{"formula": "CuLaMgP2", "sg": "P3m1, No. 156", "xc": "PET-MAD-S 1.6+D3(BJ) (machine-learned potential)", "remark": "without LO-TO splitting", "top optical phonon [cm⁻¹]": 370}
{"formula": "TaSi2", "sg": "Cmcm, No. 63", "xc": "GGA-PBEsol", "remark": "without LO-TO splitting", "top optical phonon [cm⁻¹]": 441}
{"formula": "SnGe", "sg": "Pmna, No. 53", "case": "uniaxial ε_[010] = +2%, ε_⊥ = 0", "xc": "r²SCAN", "remark": "without LO-TO splitting", "top optical phonon [cm⁻¹]": 258}
{"formula": "AlSeF", "sg": "C2/m, No. 12", "xc": "r²SCAN+D3(BJ)", "remark": "without LO-TO splitting", "top optical phonon [cm⁻¹]": 711}